Simulation summary

## SiC (silicon carbide) (Cmmm, No. 65), neutral C-on-Si antisite defect, 28-atom cell, C-rich growth conditions
DFT-LDA results
remark: doubtful: it includes the strain energy of another functional's geometry
formation energy E<sub>f</sub>: 2.5 eV

## ordered Sn<sub>0.5</sub>Ge<sub>0.25</sub>Si<sub>0.25</sub> (P-4m2, No. 115), neutral Si-on-Ge antisite defect, 32-atom host supercell, chemical potentials taken from the elemental phases
PET-MAD-S 1.6 (machine-learned potential) results
formation energy E<sub>f</sub>: 0.3 eV

## TiWPd2Si4 (P4/mmm), neutral W vacancy, 32-atom cell, from the pure elements
PET-OMAD-S (machine-learned potential) results
formation energy E<sub>f</sub>: 1.1 eV

## LaY<sub>3</sub>P<sub>4</sub> (I4/mmm, No. 139), neutral La-on-Y antisite defect (site 1 of 2), 32-atom host supercell, chemical potentials taken from the elemental phases
PET-MAD-S 1.6 (machine-learned potential) results
formation energy E<sub>f</sub>: 0.2 eV